DFT results

SnSi11 (P-4m2); PET-OMat-S (machine-learned potential); B0: 80 GPa
GeMgSeTe (P4/mmm); PET-OMAD-S (machine-learned potential); B0: 58 GPa
ordered In0.5Ga0.5S (P4/mmm); SevenNet-l3i5 (machine-learned potential); B0: 58 GPa
ordered CdSe0.8Te0.2 (I-4m2); PET-OMat-S+D3(BJ) (machine-learned potential); B0: 48 GPa
Ga3PAsSb (Imm2); revPBE+D3(BJ); B0: 70 GPa
In2Ga3SbAs4 (R3m); SevenNet-l3i5+D3(BJ) (machine-learned potential); B0: 56 GPa
ordered Hg0.5Zn0.5Se (P6_3mc); DFT (PBEsol); B0: 56 GPa
Pb2STe (R-3m); PET-OMAD-S (machine-learned potential); B0: 48 GPa
InGa2N3 (P3m1); PET-OMat-S (machine-learned potential); B0: 144 GPa
ZnSiN2 (R3m); PET-OMat-S (machine-learned potential); B0: 161 GPa
VZrC2 (P4/mmm); MACE-MPA-0 (machine-learned potential); B0: 244 GPa
ordered Cs0.5Rb0.5I (P-3m1); DFT (PBE); B0: 12 GPa
cubic Mg2Ge; DFT (PBEsol); B0: 53 GPa; vs expt.: bulk modulus = 54.6 GPa (Voigt average from measured stiffnesses)
ordered GaP0.5As0.5 (Pmn2_1), lattice fixed to that of In2PAs; DFT (r2SCAN); B0: 21 GPa
FePd (R-3m); MEAM (force field); B0: 169 GPa
Zn8S4Se3Te (P3m1); Stillinger-Weber (force field); B0: 91 GPa
HfSe2O6 (P2_1/c); SevenNet-l3i5 (machine-learned potential); B0: 32 GPa
Be5Au (F-43m); DFT (PBEsol); B0: 146 GPa
Li2NbBiO6 (R3); DFT-LDA; B0: 79 GPa
Sr3Zr2SnO9 (P4/mmm); rigid-ion Morse (force field); B0: 173 GPa
ordered HgS0.6Te0.4 (R3m); PET-OMat-S (machine-learned potential); B0: 40 GPa
4H-Ag (P63/mmc); SevenNet-l3i5 (machine-learned potential); B0: 93 GPa; vs expt.: Ag (phase not stated): bulk modulus = 107.3 GPa (80 K, isothermal)
ordered CdS0.5Se0.5 (P4/mmm); DFT (PBEsol); B0: 77 GPa
MgHgSe2 (P3m1); MACE-MPA-0 (machine-learned potential); B0: 42 GPa